1. cubic La2Pd2O7 (space group Fd-3m): WC (remark: doubtful: it includes the strain energy of another functional's geometry) E_form -1.9 eV atom⁻¹